Simulation summary

PBEsol run on La2Pd2SiAs in P-6m2, No. 187 finished: ρ_0λ within the basal plane = 18.16 10⁻¹⁶ Ω m², bulk resistivity × MFP, c direction = 37.60 10⁻¹⁶ Ω m², VRH Poisson's ratio = 0.340, speed of sound (longitudinal, polycrystalline) = 4.446 km s⁻¹, speed of sound (shear waves, polycrystal) = 2.192 km s⁻¹, Debye temperature (elastic) = 262.4 K
MS0 run on β-Sn finished: ρ_0λ within the basal plane = 8.169 10⁻¹⁶ Ω m², bulk resistivity × MFP, c direction = 9.184 10⁻¹⁶ Ω m²
optB88-vdW run on CuAg in P-6m2, No. 187 finished: ρ_0λ within the basal plane = 7.693 10⁻¹⁶ Ω m², bulk resistivity × MFP, c direction = 8.437 10⁻¹⁶ Ω m²
PBEsol run on CaAuSi in P-6m2, No. 187, with the lattice vectors of SrAuSi finished: ρ_0λ within the basal plane = 12.25 10⁻¹⁶ Ω m², bulk resistivity × MFP, c direction = 25.12 10⁻¹⁶ Ω m²
PBEsol run on Zr2HfC2N in P-3m1, No. 164 finished: ρ_0λ within the basal plane = 13.44 10⁻¹⁶ Ω m², bulk resistivity × MFP, c direction = 21.21 10⁻¹⁶ Ω m², VRH Poisson's ratio = 0.197, speed of sound (longitudinal, polycrystalline) = 7.495 km s⁻¹, speed of sound (shear waves, polycrystal) = 4.603 km s⁻¹, Debye temperature (elastic) = 655.7 K
PBEsol run on CaLuZn in I4mm, No. 107, with the lattice vectors of CaLaZn finished: ρ_0λ within the basal plane = 19.25 10⁻¹⁶ Ω m², bulk resistivity × MFP, c direction = 17.23 10⁻¹⁶ Ω m²
r2SCAN run on MoIrNiZn in I-4m2 finished: ρ_0λ within the basal plane = 9.322 10⁻¹⁶ Ω m², bulk resistivity × MFP, c direction = 16.27 10⁻¹⁶ Ω m²
PBEsol run on BaMg2ZnGa in I4mm, No. 107 finished: ρ_0λ within the basal plane = 17.46 10⁻¹⁶ Ω m², bulk resistivity × MFP, c direction = 14.86 10⁻¹⁶ Ω m², VRH Poisson's ratio = 0.273, speed of sound (longitudinal, polycrystalline) = 3.952 km s⁻¹, speed of sound (shear waves, polycrystal) = 2.209 km s⁻¹, Debye temperature (elastic) = 250.2 K
PBEsol run on TaTiC2 in P4/mmm, No. 123 finished: ρ_0λ within the basal plane = 9.479 10⁻¹⁶ Ω m², bulk resistivity × MFP, c direction = 9.410 10⁻¹⁶ Ω m²
MS0 run on Pt2Al in I4/mmm, No. 139 finished: ρ_0λ within the basal plane = 7.934 10⁻¹⁶ Ω m², bulk resistivity × MFP, c direction = 9.568 10⁻¹⁶ Ω m²
PBEsol run on ZrAu in P4/mmm, No. 123 finished: ρ_0λ within the basal plane = 5.521 10⁻¹⁶ Ω m², bulk resistivity × MFP, c direction = 7.899 10⁻¹⁶ Ω m²
PBEsol run on HfW2C2 in R-3m, No. 166 finished: ρ_0λ within the basal plane = 8.559 10⁻¹⁶ Ω m², bulk resistivity × MFP, c direction = 8.077 10⁻¹⁶ Ω m², VRH Poisson's ratio = 0.272, speed of sound (longitudinal, polycrystalline) = 5.844 km s⁻¹, speed of sound (shear waves, polycrystal) = 3.271 km s⁻¹, Debye temperature (elastic) = 471.5 K
r2SCAN run on D022 TaNi3 in I4/mmm finished: ρ_0λ within the basal plane = 12.62 10⁻¹⁶ Ω m², bulk resistivity × MFP, c direction = 14.69 10⁻¹⁶ Ω m²
PBEsol run on SrNiCuZn in R3m, No. 160 finished: ρ_0λ within the basal plane = 9.941 10⁻¹⁶ Ω m², VRH Poisson's ratio = 0.304, speed of sound (longitudinal, polycrystalline) = 4.129 km s⁻¹, speed of sound (shear waves, polycrystal) = 2.192 km s⁻¹, Debye temperature (elastic) = 271.5 K
PBEsol run on NbPtGe in P63mc finished: ρ_0λ within the basal plane = 13.97 10⁻¹⁶ Ω m², bulk resistivity × MFP, c direction = 13.70 10⁻¹⁶ Ω m², VRH Poisson's ratio = 0.356, speed of sound (longitudinal, polycrystalline) = 4.606 km s⁻¹, speed of sound (shear waves, polycrystal) = 2.175 km s⁻¹, Debye temperature (elastic) = 289.9 K
PBEsol run on MgTiTa in P4/nmm finished: ρ_0λ within the basal plane = 10.94 10⁻¹⁶ Ω m², bulk resistivity × MFP, c direction = 16.32 10⁻¹⁶ Ω m², VRH Poisson's ratio = 0.265, speed of sound (longitudinal, polycrystalline) = 4.416 km s⁻¹, speed of sound (shear waves, polycrystal) = 2.497 km s⁻¹, Debye temperature (elastic) = 310.6 K